First-principles data

DFT (PBE) gives a two-dimensional crystal of copper(I) bromide (CuBr) a formation energy of -0.3 eV/atom. DFT (PBEsol) gives CaCo2O4 (Pnma) (+0.5% uniaxial strain along [100]) (remark: doubtful) a hole mass (harmonic mean over directions) of 8.845 m_e. DFT (PBEsol) predicts that NbTi₃Si₂Ge₂ (Pmmm) (at 7.5 GPa) has a density of states within about 0.2 eV of the Fermi level of 0.584 states/eV per atom. r2SCAN+D3(BJ) gives tin(IV) fluoride (SnF₄) (I4/mmm) a hole mass (harmonic mean over directions) of 3.072 m_e.